First-principles data

1. WSeTe, 2D slab, +1% biaxial strain in its plane: GGA-PBE (remark: doubtful) ionization potential 5.31 eV